AgCuInSc (F-43m, no. 216)
functional: r2SCAN
elastic constant (C11): 121 GPa
elastic constant (C12): 91.6 GPa
elastic constant (C44): 65.5 GPa

LaNi₃Pt₂ (P6/mmm, no. 191)
functional: r2SCAN
interband ε2 (3 eV): 12
interband ε2 (5 eV): 7.0

C₁₃H₁₄O₃ (P-1, no. 2)
functional: r2SCAN + SOC
valence spin splitting: 0.00 meV
valence spin splitting coefficient α: 0.00 eV Å
conduction spin splitting: 0.00 meV
conduction spin splitting coefficient α: 0.00 eV Å

Co₅NiO₁₂ (P-1, no. 2)
functional: r2SCAN+U+rVV10
field gradient Vzz (Ni): -2.84 ×10²¹ V/m²
field gradient's asymmetry (Ni): 0.19
quadrupole coupling size (Ni): 11.1 MHz
highest NQR line (Ni): 5.59 MHz

CuGaHg₂Te₄ (I-42m, no. 121)
functional: r2SCAN+rVV10
states at Fermi level with spin-orbit coupling: 0.007 per eV per atom

O₂Pu₂S (P-3m1, no. 164)
functional: r2SCAN shifted to the HSE06 gap
refractive index at 589 nm (across c): 2.95
refractive index at 589 nm (along c): 3.25

CuAl2Se3S (P1)
functional: r2SCAN
band centre from the Fermi level (filled shells, S 3p): -2.92 eV

Ta2Ni3Al (P63/mmc)
functional: r2SCAN
mean spins with what they induce (Ta): 0.65 μB
mean spins with what they induce (Ni): 0.33 μB

AlCu₂LaZn (I-4m2, no. 119)
functional: r2SCAN
remark: elastically unstable
density: 6.47 g/cm³

GeNiO₃ (R-3, no. 148)
functional: HSE06
calculated band gap: 4.79 eV

Bi₂ErS₆Tl₃ (C2/m, no. 12)
functional: r2SCAN+rVV10 shifted to the HSE06 gap
remark: 4f levels left out
calculated onset above band gap: 0.64 eV
onset of direct absorption at 10 per μm: 2.56 eV
direct absorption at 589 nm: 0.57 per μm
efficiency of an ideal solar cell 0.5 μm thick by direct absorption: 13.0 %

BaCu₂In (R-3m, no. 166)
functional: r2SCAN
remark: metallic, and in good metals electrons carry most of the heat
electronic thermal conductivity by Wiedemann Franz at 300 K (PBEsol): 27 W/(m K)
bulk over shear modulus: 2.44
longitudinal sound speed: 3.48 km/s
transverse sound speed: 1.79 km/s
mean sound speed: 2.01 km/s
Debye temperature: 204 K
minimum lattice thermal conductivity: 0.46 W/(m K)

afwillite (Ca₃Si₂O₆(OH)₂·2H₂O)
functional: r2SCAN
gap slope with pressure: 71.0 meV/GPa
calculated gap slope with log volume: -5.29 eV
calculated least direct gap slope with log volume: -5.46 eV
hydrostatic bulk modulus: 74.4 GPa

LuN (Fm-3m, no. 225)
functional: GW (G₀W₀@HSE06)
calculated band gap: 1.14 eV
experimental value: band gap = 1.55 eV (rock-salt)

BaAg2NiF6 (P21/c)
functional: r2SCAN+U
mean spins with what they induce (Ni): 2 μB

Ga₃V₈ (C2/m, no. 12)
functional: r2SCAN
electrons per atom (filled shells, V 3d): 3.9
band centre from the Fermi level (filled shells, V 3d): -1.42 eV
electrons per atom (filled shells, Ga 4s): 1.2
band centre from the Fermi level (filled shells, Ga 4s): -7.08 eV
electrons per atom (filled shells, Ga 4p): 2.6
band centre from the Fermi level (filled shells, Ga 4p): -2.88 eV

Ag₂La₃Mg₉ (Immm, no. 71)
functional: r2SCAN
unscreened plasma energy of free electrons: 2.75 eV
least unscreened plasma energy over polarisations: 2.51 eV
lowest plasmon: 10.37 eV
plasmonic quality −ε1/ε2 at 633 nm: 0.74
sunlight absorbed by an opaque piece: 32 %
daylight through a 10 nm film: 31 %

Li₂PuTe₄Y (P2/m, no. 10)
functional: r2SCAN+rVV10
mean electron mass: 9.50 electron masses

Cl₆GeInTl (P312, no. 149)
functional: r2SCAN+rVV10
electrons per atom (filled shells, Tl 6s): 2.0
band centre from the valence band top (filled shells, Tl 6s): -3.24 eV
electrons per atom (filled shells, Tl 6p): 0.7
electrons per atom (filled shells, In 5s): 0.8
band centre from the valence band top (filled shells, In 5s): -7.12 eV
electrons per atom (filled shells, In 5p): 1.4

Hf₂Mn₃Si (C2/m, no. 12)
functional: r2SCAN
remark: metallic, and in good metals electrons carry most of the heat
bulk over shear modulus: 1.06
longitudinal sound speed: 4.97 km/s
transverse sound speed: 3.22 km/s
mean sound speed: 3.53 km/s
Debye temperature: 425 K
minimum lattice thermal conductivity: 1.0 W/(m K)

Na₂O₃Zn₂ (P4₃2₁2, no. 96)
functional: r2SCAN
elastic constant (C11): 130 GPa
elastic constant (C12): 64.2 GPa
elastic constant (C13): 69.0 GPa
elastic constant (C33): 119 GPa
elastic constant (C44): 38.3 GPa
elastic constant (C66): 30.3 GPa

BaO₁₄P₄Sc₂ (P-1, no. 2)
functional: HSE06
calculated band gap: 7.14 eV

Mg₂Sb (C2/m, no. 12)
functional: HSE06
calculated band gap with spin-orbit coupling: 0.00 eV

BaCuSn2 (Cmmm)
functional: r2SCAN
field gradient Vzz (Ba): -2.67 ×10²¹ V/m²
field gradient's asymmetry (Ba): 0.67
quadrupole coupling size (Ba): 15.3 MHz
highest NQR line (Ba): 8.18 MHz
field gradient Vzz (Cu): -1.60 ×10²¹ V/m²
field gradient's asymmetry (Cu): 0.32